zinc titanium nitride (space group I-42d) was studied in r²SCAN, where its mean Bader charge (Zn) equals 1.11 e, its mean Bader charge (Ti) equals 2.02 e and its mean Bader charge (N) equals -1.57 e.
CuNb(PO4)2 (space group P2_1/m) was studied in r²SCAN, where its mean Bader charge (Cu) equals 0.93 e, its mean Bader charge (Nb) equals 2.85 e, its mean Bader charge (P) equals 3.87 e and its mean Bader charge (O) equals -1.44 e.
Within r²SCAN, Mg2Pd5P (space group Pbam) is found to have a mean Bader charge (Mg) of 1.61 e, a mean Bader charge (Pd) of -0.61 e and a mean Bader charge (P) of -0.17 e.
Within r²SCAN+U, ordered Sr0.5Ca3.5Mn3TiO12 (space group Amm2) is found to have a mean Bader charge (Sr) of 1.60 e, a mean Bader charge (Ca) of 1.61 e, a mean Bader charge (Mn) of 2.02 e, a mean Bader charge (Ti) of 2.37 e and a mean Bader charge (O) of -1.24 e.
Within r²SCAN+rVV10, C16H16Cl2N4 (space group P-1) is found to have a mean Bader charge (C) of 0.28 e, a mean Bader charge (H) of 0.07 e, a mean Bader charge (N) of -1.25 e and a mean Bader charge (Cl) of -0.25 e.
Within r²SCAN, Y2ScCu3Ga4 (space group P-4m2) is found to have a mean Bader charge (Y) of 1.69 e, a mean Bader charge (Sc) of 1.47 e, a mean Bader charge (Cu) of -0.76 e and a mean Bader charge (Ga) of -0.64 e.
Within r²SCAN+rVV10, Tl2Mn2TiTe6 (space group C2/m) is found to have a mean Bader charge (Tl) of 0.46 e, a mean Bader charge (Mn) of 0.95 e, a mean Bader charge (Ti) of 1.53 e and a mean Bader charge (Te) of -0.73 e.
VRh4Pt3 (space group I4/mmm) was studied in r²SCAN, where its mean Bader charge (V) equals 1.36 e, its mean Bader charge (Rh) equals -0.06 e and its mean Bader charge (Pt) equals -0.37 e.
Ca3Pd3Ga2 (space group Cmcm) was studied in r²SCAN, where its mean Bader charge (Ca) equals 1.37 e, its mean Bader charge (Pd) equals -1.30 e and its mean Bader charge (Ga) equals -0.10 e.
NiZrBr6 (space group P-31m) was studied in r²SCAN+U+rVV10, where its mean Bader charge (Ni) equals 0.97 e, its mean Bader charge (Zr) equals 2.26 e and its mean Bader charge (Br) equals -0.54 e.
ZrIrZn (space group Cmcm) was studied in r²SCAN, where its mean Bader charge (Zr) equals 1.73 e, its mean Bader charge (Ir) equals -1.84 e and its mean Bader charge (Zn) equals 0.11 e.
Within r²SCAN+rVV10, MoTe3 (space group P2_1/c) is found to have a mean Bader charge (Mo) of 0.67 e and a mean Bader charge (Te) of -0.22 e.